We ran PBE0-D3(BJ)//ωB97X-D3(BJ) on the ScCl$_{3}$·CH$_{3}$CH(CH$_{3}$)OH adduct preceding gas-phase protolysis to Sc(CH$_{3}$CH(CH$_{3}$)O)Cl$_{2}$ and HCl (singlet) (remark: not checked against measurements) and found that its enthalpy at 298 K relative to the separated reactants is -148.8 kJ/mol.

We ran DFT (r2SCAN) on an O atom (bonded to 2 Ga and 1 Zn at 1.83 to 2.08 Å) in low-density amorphous InGaZnO$_{4}$ (5.24 g/cm³) (defect-free, quenched sample 7) (remark: such values missed their lab check; a learned potential made the glass) and found that its quadrupole coupling C_Q of ¹⁷O is 4.70 MHz and its field-gradient asymmetry η is 0.67.

When the mean line of the regular Hf atoms 3 to 5.5 Å from the metal in the amorphous HfO2 in a stack of a-HfO$_{2}$ between tungsten (110) contacts is calculated with LAK ΔSCF on r2SCAN geometries (remark: one small model of the interface; the stack has a lower, rebuilt form; the oxide's binding energies are probably too high), the difference of the Hf 4f binding energy from that of gaseous HfF4 (the solid's counted from the Fermi level, and the gas's from the vacuum level) is -8.34 eV.

When the reaction SiH3N(CH3)2* → SiH2N(CH3)2* + H* on W(110) is calculated with harmonic transition-state theory on optB88-vdW//rev-vdW-DF2 (remark: the same calculation in rev-vdW-DF2 missed its lab check on barriers; it probably has a faster way to split), the log10 of the forward rate constant in s⁻¹ (200 °C) is 12.5, the log10 of the forward rate constant in s⁻¹ (300 °C) is 12.6, the log10 of the forward rate constant in s⁻¹ (400 °C) is 12.7, the log10 of the backward rate constant in s⁻¹ (300 °C, per site at unit coverages) is 10.1 and the log10 of the reaction probability per collision from the gas (300 °C) is 0.0.

When the Sn–vacancy complex (Sn$_\text{Ga}$–V$_\text{Ga}$) in AsGa (charge -2, atom: As with 3 Ga at 2.41 to 2.43 Å, 2.2 Å from the defect) is calculated with PBEsol ΔSCF on r2SCAN geometries (remark: such values missed their lab check; one k-point can split like atoms by about 0.3 eV), the core-level As 3d binding-energy shift (relative to the perfect crystal) is -1.01 eV.

We ran ωB97X-D3(BJ) on the transition state of the gas-phase ligand exchange Ir(Me-amd)(CO)2 + BH3 → IrH(CO)2 + BH2N(C(CH3)(NCH3))(CH3) (singlet path, step 1 of 2; Me-amd: N,N'-dimethylacetamidinate) and found that its Ir-N distance (bond that the reaction breaks) is 2.10 Å, its Ir-N Mayer bond order (bond that the reaction breaks) is 0.80, its B-H distance (bond that the reaction breaks) is 1.26 Å, its B-H Mayer bond order (bond that the reaction breaks) is 0.81, its Ir-H distance (bond that the reaction forms) is 2.10 Å and its Ir-H Mayer bond order (bond that the reaction forms) is 0.12.

We ran optB88-vdW//rev-vdW-DF2 on cyclo[CH$_{2}$CH$_{2}$CH$_{2}$CH$_{2}$CH$_{2}$CH$_{2}$]* → cyclo[CH$_{2}$CH$_{2}$CH$_{2}$CH$_{2}$CH$_{2}$CH]* + H* on Rh(211) (remark: the same calculation in rev-vdW-DF2 missed its lab check) and found that its activation barrier from the adsorbed reactant is 0.54 eV and its energy of the transition state relative to the gas-phase reactant is -0.36 eV.

We ran r2SCAN on HSE06 geometries on the Mg–H complex (Mg$_\text{Al}$–H$_\text{i}$) in α-Al$_{2}$O$_{3}$ (charge +2, spin 1, about C1 symmetry, nucleus: O with 4 Al at 1.87 to 2.02 Å, 2.48 Å from the atom with the most spin) and found that its quadrupole coupling eQVzz/h of ¹⁷O is -1.08 MHz and its net spin on the atom (in its Voronoi cell) is 0.152 electrons.

We ran ωB97M-V/SMD//B3LYP-D4 on the aqueous cleavage of the Si-N bond of Si(NH2)3-NH2 (a cluster model of silicon nitride) by OH⁻ (3 further explicit waters, etchant at 1 mol/L, associative path) (remark: this method missed its lab check; ωB97M-V's Si-N barriers are far below those from measured etch rates) and found that its Gibbs energy barrier at 25 °C (largest rise from the reactants or any minimum reached first) is 70.4 kJ/mol, its log10 of the Eyring rate per bond in s⁻¹ (25 °C, 1 mol/L of etchant) is 0.5 and its log10 of the second-order Eyring rate constant per bond in L mol⁻¹ s⁻¹ (25 °C, dilute limit) is 0.5.

We ran LC-ωPBE-D3(BJ)/SMD//B3LYP-D4 on hydrolysis of Si(OSiH$_{3}$)$_{2}$(OCH$_{3}$)–OSiH$_{3}$ (a cluster mimicking SiO$_{2}$) at the Si–O bond promoted by H$_{3}$PO$_{4}$(aq) (3 further explicit waters, etchant at 1 mol/L, an alternative to the lowest path found, associative path) (remark: this method missed its lab check) and found that its Gibbs energy barrier at 25 °C (largest rise from the reactants or any minimum reached first) is 115.8 kJ/mol.

When the Au–F complex (Au$_\text{Si}$–F$_\text{i}$) in Si (charge +1, spin 1/2, about Cs symmetry, nucleus: Si with 4 Si at 2.35 to 2.36 Å, 3.69 Å from the atom with the most spin, mean of 2 alike) is calculated with r2SCAN on HSE06 geometries, the net spin on the atom (in its Voronoi cell) is 0.022 electrons.

When gaseous RuEt(CO)⁻ (singlet, anion of: carbonyl(ethyl)ruthenium) is calculated with ωB97X-D3(BJ) (remark: a ground state's spin is unsure), the shortest Ru-C distance (center to ligand) is 1.775 Å, the longest Ru-C distance (center to ligand) is 2.013 Å and the C-Ru-C angle is 101 degrees.

We ran rev-vdW-DF2 on atomic Rh adsorbed on Al/Rh-terminated RhAl(110) and found that its shortest bond from adsorbate Rh to surface Al is 2.32 Å and its shortest bond from adsorbate Rh to surface Rh is 2.76 Å.

We ran r2SCAN on r2SCAN+rVV10 geometries on an O atom (in a molecule with no bond to the surface; bonded to C; accepting 2 H bonds from O) of intact adsorbed hexafluoroacetylacetone (enol) on SiO$_{2}$ (amorphous, 4.1 surface OH per nm²) (coverage 0.69 per nm²) (remark: one small patch, and a learned potential made the glass; the surface is metastable, as it has a lower form) and found that its Bader charge of O (ground state) is -1.16 e, its Bader charge of O (with the core hole, counting its charge) is -0.70 e and its adsorbate's gain of Bader electrons with the core hole (which overstates the charge transfer) is 0.06.

We ran DD-r2SCAN + one-dimensional multiphonon theory with HSE06 coupling on Si-site B (B$_\text{Si}$) in β-N$_{4}$Si$_{3}$ in P6$_{3}$/m, No. 176 (net spin 1 μB at charge 0 and 0 μB at charge -1) (remark: from an extrapolated curve; near or past the s-wave limit, so it only shows fast capture; such values missed their lab check badly, and real capture can be far faster) and found that its direct multiphonon capture cross-section at 300 K (hole capture at charge -1) is 7.5e-14 cm².

When a single gas-phase pair of neutral Zn and Kr atoms (lowest electronic state found, head-on collision, by centre-of-mass energy) is calculated with scalar-relativistic r2SCAN (remark: not checked against measurements), the distance of closest approach (at 1000 eV) is 0.596 Å and the distance of closest approach (at 3000 eV) is 0.4139 Å.

When Ti-site Ag (Ag$_\text{Ti}$) in hexagonal B$_{2}$Ti in P6/mmm, No. 191 is calculated with DFT (r2SCAN) (remark: not checked against measurements; may not be converged with the cell's size), the solution energy (against bulk Ag and bulk Ti) is 6.97 eV.

When the surface reaction cyclo[C(CH$_{2}$CH$_{3}$)(SiCl)CHCHCHCH](ads) → EtCp(ads) + SiCl(ads) on Ru/Si-terminated RuSi(110) (CsCl structure) is calculated with harmonic transition-state theory on rev-vdW-DF2 (remark: this method missed its lab check on barriers), the log10 of the forward rate constant in s⁻¹ (200 °C) is 6.6, the log10 of the forward rate constant in s⁻¹ (300 °C) is 7.8, the log10 of the forward rate constant in s⁻¹ (400 °C) is 8.7 and the log10 of the backward rate constant in s⁻¹ (300 °C, per site at unit coverages) is 7.9.

We ran RPBE ΔSCF on r2SCAN+rVV10 geometries on a C atom (in CH3; bonded to 3 H, and to Si and Ti of the surface) of reacted GaMe3 (split into C2H6Ga (on Si and Ti) and CH3 (on Si and Ti)) on bare C54-TiSi2(001) (coverage 0.64 per nm²) (remark: its lab check passed, but had no case like this; the thin slab distorts; the surface is metastable, as it has a lower form; other products may be lower) and found that its core-level C 1s binding energy (from the Fermi level, calibrated to one measured line) is 284.40 eV.

We ran rev-vdW-DF2 on Si2H6 adsorbed on Mo(111) (remark: this method missed its lab check on binding energies; some starts fell apart, so it may be short-lived) and found that its harmonic free energy of adsorption at 10 Pa (200 °C) is -0.82 eV, its harmonic free energy of adsorption at 10 Pa (300 °C) is -0.56 eV and its harmonic free energy of adsorption at 10 Pa (400 °C) is -0.30 eV.

When the initial uptake of tricarbonyl(trimethylenemethane)ruthenium after the inhibitor aniline (100 Pa; a full layer wherever it stays) on bare Ru(0001) versus methylated amorphous SiO$_{2}$ (a model of SiOCH), with 2.8 Si-CH$_{3}$ and 1.4 OH per nm² (precursor at 10 Pa) is calculated with transition-state theory on optB88-vdW//r2SCAN+rVV10 (no better than guessing on published processes) (remark: r2SCAN+rVV10 missed its lab check on sticking probabilities; first steps on ideal surfaces, not a film's selectivity; one patch of a glass that a learned potential made; the limits are for a further step that takes 1 s or no time; the slab may have a lower form; this approach missed its lab check on selectivity; uptake on Ru(0001) may be too high; uptake on SiOCH is rough), the lower limit of log10 of the uptake rate on Ru(0001) over that on SiOCH (250 °C) is 7.5, the lower limit of log10 of the uptake rate on Ru(0001) over that on SiOCH (350 °C) is 7.0, the upper limit of log10 of the uptake rate on Ru(0001) over that on SiOCH (250 °C) is 9.1 and the upper limit of log10 of the uptake rate on Ru(0001) over that on SiOCH (350 °C) is 10.5.

We ran DD-r2SCAN on Li on Ga's site in beta-Ga2O3 in C2/m (on the Ga site with 4 O neighbours at a mean 1.84 Å, net spin 2 μB at charge 0 and 1 μB at charge -1) (remark: such barriers missed their lab check, and real ones can be far lower) and found that its Marcus capture barrier (electron capture at charge 0) is 0.76 eV.

We ran r2SCAN on HSE06 geometries on Hf-site Au (Au$_\text{Hf}$) in monoclinic HfO$_{2}$ in P2$_{1}$/c, No. 14 (charge 0, spin 1/2, about C1 symmetry, nucleus: O with 3 Hf at 2.06 to 2.16 Å and 1 O at 2.36 Å, 2.36 Å from the atom with the most spin) (remark: this charge is never the stable one; in a test radical the isotropic part was over 25% off the all-electron value) and found that its isotropic ¹⁷O hyperfine coupling a is -43.9 MHz and its axial ¹⁷O hyperfine coupling b (A∥ = a + 2b) is -33.3 MHz.

We ran HSE06 ΔSCF on r2SCAN geometries on an O atom (neighbours Zn at 1.89 Å (which has 5 O), Ga at 1.92 Å (4 O), Zn at 1.97 Å (4 O), In at 2.45 Å (6 O); 3.93 Å from the defect) at an O vacancy (charge +2; the missing O was bonded to 2 In, 1 Ga and 1 Zn; nearest metals In at 2.2 Å, Ga at 2.3 Å, In at 2.3 Å, Zn at 2.9 Å and Zn at 3.4 Å) in amorphous In-Ga-Zn oxide (In:Ga:Zn = 2:1:3) (remark: not checked against measurements; a learned potential made the glass; includes a lasting rearrangement of the glass; without the cell's charged background, about 0.2 eV higher per unit of positive charge) and found that its core-level O 1s binding-energy shift (relative to its element's mean in the defect-free film) is 0.21 eV.